SCAN predicts that cubic Ca$_3$IrO$_6$ in #225 has an energy of formation of -2.17 eV/atom. DFT-r2SCAN gives orthorhombic Mg$_2$CuGaSe$_4$ in #40 an energy of formation of -0.97 eV/atom. DFT-HSE06 predicts that monoclinic Ni$_2$BiSbAs$_2$ in #4 (remark: doubtful: it includes the strain energy of another functional's geometry) has an energy of formation of -0.20 eV/atom. DFT-PBEsol predicts that tetragonal CsBe$_4$Sb$_3$ in #123 has an energy of formation of 0.07 eV/atom. rev-vdW-DF2 gives Ta4Se3S5 in Cm (Cm order with 58% unlike pairs) (remark: doubtful: it includes the strain energy of another functional's geometry) an energy of formation of -1.10 eV/atom. MACE-MPA-0+D3(BJ) (machine-learned potential) predicts that monoclinic Ag$_2$CdGeSe$_3$Te in #8 has an energy of formation of -0.22 eV/atom. DFT (LDA) predicts that hexagonal MnAl$_6$Ge$_2$ in #189 has an energy of formation of -0.10 eV/atom. GAM gives monoclinic ordered PtSe$_{1.8}$Te$_{0.2}$ in #8 (remark: doubtful: it includes the strain energy of another functional's geometry) an energy of formation of -0.13 eV/atom. DFT-r2SCAN gives monoclinic Nb$_3$SnGe$_5$ in #5 an energy of formation of -0.26 eV/atom. MACE-MPA-0 (machine-learned potential) gives monoclinic Cd$_2$HgZnS$_4$ in #8 an energy of formation of -0.55 eV/atom. OFR2 gives tetragonal LaRe$_2$B$_2$ in #139 an energy of formation of -0.23 eV/atom. DFT-r2SCAN predicts that cubic MnIrCoSn in #216 has an energy of formation of -0.30 eV/atom. r²SCAN+D3(BJ) predicts that C8H4P2 in P21/c (remark: doubtful: it relaxed to a cell whose proportions differ from the given one's by over 8%) has an energy of formation of 0.30 eV/atom. DFT-PBEsol gives CaVSe3 in Pnma an energy of formation of -1.10 eV/atom. DFT-HSE06 gives monoclinic KAsH$_4$ in #5 (remark: doubtful: it includes the strain energy of another functional's geometry) an energy of formation of 0.03 eV/atom. RPA@r²SCAN gives rhombohedral Nb$_5$W$_2$ in #166 an energy of formation of -0.02 eV/atom. MACE-MPA-0 (machine-learned potential) predicts that trigonal Zn$_4$TaNbO$_9$ in #158 has an energy of formation of -2.14 eV/atom. DFT-HSE06 gives rhombohedral Li$_2$Ni$_3$As in #166 (remark: doubtful: it includes the strain energy of another functional's geometry) an energy of formation of -0.36 eV/atom. SevenNet-0 (machine-learned potential) predicts that L12 Cu3Ag in Pm-3m has an energy of formation of 0.09 eV/atom. SCAN gives monoclinic NaLiH$_2$S$_2$ in #6 (remark: doubtful: it includes the strain energy of another functional's geometry) an energy of formation of -0.85 eV/atom. DFT-PBEsol gives hexagonal YZnSb in #194 an energy of formation of -0.60 eV/atom. MS-B86bl predicts that orthorhombic V$_2$Rh$_3$Pt in #65 (remark: doubtful: it includes the strain energy of another functional's geometry) has an energy of formation of -0.49 eV/atom. SevenNet-l3i5 (machine-learned potential) predicts that triclinic Zr$_4$C$_2$NO in #2 has an energy of formation of -1.54 eV/atom. DFT-PBEsol predicts that tetragonal HfGeN$_2$O in #107 has an energy of formation of -1.24 eV/atom. SCAN+rVV10 predicts that tetragonal Tl$_2$PBi in #122 (remark: doubtful: it includes the strain energy of another functional's geometry) has an energy of formation of 0.21 eV/atom. DFT-PBEsol gives monoclinic Fe$_3$Si$_4$ in #12 (ferromagnetic order) an energy of formation of -0.33 eV/atom. AM05 predicts that orthorhombic ZrNb$_3$Si$_2$ in #42 (remark: doubtful: it includes the strain energy of another functional's geometry) has an energy of formation of -0.70 eV/atom. DFT-r2SCAN predicts that Nb4Ge2BC in P312 has an energy of formation of -0.62 eV/atom. DFT-HSE06 gives Zn6SSeTe4 in Cm, #8 an energy of formation of -0.57 eV/atom. DFT-r2SCAN predicts that monoclinic Au$_6$In$_2$Sb in #12 (remark: doubtful: it relaxed to a cell whose proportions differ from the given one's by over 8%) has an energy of formation of -0.07 eV/atom. r²SCAN+SOC predicts that orthorhombic TiPt$_3$Li$_2$ in #65 has an energy of formation of -0.80 eV/atom. optB88-vdW predicts that LaSc5SiSe3S2 in Cm (remark: doubtful: it includes the strain energy of another functional's geometry) has an energy of formation of -1.79 eV/atom.